Computed values

crystal	space group	functional	result
rhombohedral LaRhF6	R-3, #148	DFT-r2SCAN	ratio of bulk to shear moduli (K/G) 1.62; P-wave velocity VP 2.61 km/s; transverse acoustic velocity 1.52 km/s; Debye-averaged speed of sound 1.68 km/s; Debye temperature 201 K; minimal lattice thermal conductivity (k_min) 0.50 W m⁻¹ K⁻¹
tetragonal RbPdPSe4	I4/mcm, #140	r2SCAN+rVV10	average electron effective mass 0.58 m0